Task: estimate the r²SCAN result for zinc-blende cuprous chloride in F-43m.
Answer: highest infrared-active longitudinal optical mode frequency 194 1/cm
In the lab, it shows a zone-centre LO phonon of 26 meV (bulk value).

Q: What does r²SCAN and r²SCAN+rVV10 give for MoO2Cl2·H2O in Pmn21?
A: The maximum Pockels coefficient r<sub>max</sub> is 1.48 pm/V, the largest product of the cubed refractive index and the Pockels coefficient is 8.83 pm/V and the max. EO figure of merit n³r/ε<sub>r</sub> (ε<sub>r</sub> parallel to the field) is 1.70 pm/V.